scalar-relativistic MP2 predicts that a free pair of neutral germanium and selenium atoms (lowest electronic state obtained, classical binary collision, repulsive part of the potential only, energy in the centre-of-mass frame) (remark: not checked against measurements) has a momentum-transfer cross section (at 100 eV) of 3.88 Å² and a momentum-transfer cross section (at 300 eV) of 2.43 Å².